| Formula | Symmetry | System | Functional | Remark | Result |
|---|---|---|---|---|---|
| Sn2OF2 | C2/m | -1.5% uniaxial strain along [001] | rev-vdW-DF2 | - | longest distance from O to its first shell of neighbours 2.125 Å; mean transverse strain 0.615 % |
| alpha-cadmium(II) sulfate | - | - | PBE | - | longest distance from O to its first shell of neighbours 1.508 Å |
| monoclinic NbTaO$_4$ | P2$_1$/c | uniaxial [100] strain of +1.5% | r2SCAN | - | longest distance from O to its first shell of neighbours 2.106 Å; mean transverse strain -0.586 % |
| BaTiO3 | C2221 | +0.5% uniaxial strain along [001] | PBE | - | longest distance from O to its first shell of neighbours 2.006 Å; mean transverse strain -0.081 % |
| monoclinic Cu$_7$InO$_4$ | C2/m | ε$_{biax}$ = +3.6% in the (001) plane | PBE | - | longest distance from O to its first shell of neighbours 1.901 Å |
| orthorhombic Si$_2$GeO$_6$ | C222 | under 5 GPa pressure | PBEsol | doubtful | longest distance from O to its first shell of neighbours 1.718 Å |
| Ta2O5 | Cmmm | +1.5% biaxial strain in the (001) plane | PBE | - | longest distance from O to its first shell of neighbours 2.264 Å; strain normal to the (001) plane -0.162 % |
| orthorhombic hafnium dioxide | Pca2$_1$ | uniaxial [010] strain of -0.8% | PBEsol | - | longest distance from O to its first shell of neighbours 2.218 Å; mean transverse strain 0.227 % |
| monoclinic Al$_2$GaInO$_6$ | Cm | uniaxial [100] strain of -1% | PBE | - | longest distance from O to its first shell of neighbours 1.957 Å; mean transverse strain 0.346 % |
| TiO2-II | Pbcn | -1.5% biaxial strain in the (100) plane | PBE | - | longest distance from O to its first shell of neighbours 2.112 Å; strain normal to the (100) plane 1.533 % |
| orthorhombic MoNbO$_5$ | Amm2 | ε$_{biax}$ = -1% in the (010) plane | PBEsol | - | longest distance from O to its first shell of neighbours 2.066 Å; strain normal to the (010) plane 0.595 % |
| orthorhombic TiGeO$_4$ | Cmmm | under 7.5 GPa pressure | PBEsol | - | longest distance from O to its first shell of neighbours 1.957 Å; change in volume -3.051 % |